DFT results

## gaseous Ir(hfac)(C2H4)⁻, doublet, anion of: (ethylene)(hexafluoroacetylacetonato)iridium
ωB97X-D3(BJ) results
Hirshfeld charge q(Ir): -0.02 e
Hirshfeld charge on the hexafluoroacetylacetonato ligand: -0.62 e
Hirshfeld charge on the C2H4 ligand: -0.36 e
Hirshfeld spin population on the Ir atom: 0.93
Hirshfeld spin population on the hexafluoroacetylacetonato ligand: 0.01
Hirshfeld spin population on the ethylene ligand: 0.07

## aluminum nitride, V$_{\mathrm{Al}}$-mediated Mg$_{\mathrm{Al}}$ diffusion, path: the lowest for long-range travel within one plane, charge -4
DFT-r2SCAN results
remark: the pair may not be bound; a rival form or path lies close; not checked against measurements
minimum eigenvalue of ΔP$_{ij}$ = P$_{ij}$(saddle) − ⟨P$_{ij}$(ground state)⟩, averaged over orientations, P being the elastic dipole tensor (positive for expansion): -12.5 eV
ΔP$_{2}$ (ΔP$_{1}$ ≤ ΔP$_{2}$ ≤ ΔP$_{3}$), principal values of the saddle-point elastic dipole minus the orientation-averaged ground-state dipole, positive = expansive: -0.8 eV
highest principal value of the activation elastic dipole tensor (saddle point minus orientation-averaged ground state, positive for expansion): 4.5 eV

## GaAs(110) surface terminated by one OH per top-layer Ga and one H per top-layer As, reaction O-H* + Hf(NMe2)4 → O-Hf(NMe2)3* + HNMe2 (first ligand exchange), 1.35 nm² cell
r2SCAN+rVV10 results
r(Hf-O), bond formed, in the product geometry: 1.95 Å

## InGaZnO$_{4}$ (amorphous, low density, 5.24 g/cm³), Zn atom (neighbours O at 1.85, 1.85 and 2.06 Å; nearest metal Zn at 3.15 Å; 3.97 Å from the defect) at interstitial H (charge +1; as a hydroxyl; nearest metals Zn at 2.7 Å, Zn at 2.7 Å, Zn at 2.7 Å, Zn at 3.5 Å and In at 3.8 Å)
DFT-r2SCAN results
remark: not checked against measurements; a learned potential made the glass; without the cell's charged background, about 0.2 eV higher per unit of positive charge; with the core hole its sign may differ
Zn 1s BE shift (initial state only) vs. mean Zn BE of the defect-free film: 0.48 eV
initial-state ΔBE(Zn 1s) vs. the same atom without the defect: 0.60 eV